r2SCAN run on hafnium nickel gallium arsenide Hf2Ni2GaAs [I-42d, No. 122] finished: crystal density = 10.40 g/cm^3, E_compound − E_competing phases = -7 meV atom⁻¹, cohesive energy E_c = 5.42 eV/atom